Simulation summary

Crystal	Functional	d(C_ads–Co_surf), shortest [Å]	d(O_ads–Co_surf), shortest [Å]	Longest C-H bond length in the adsorbate [Å]	r(C–C) within the adsorbate [Å]	Adsorbate C–O bond length [Å]
CH<sub>2</sub>CO adsorbate on Co(0001)	rev-vdW-DF2	1.92	1.97	1.12	1.44	1.29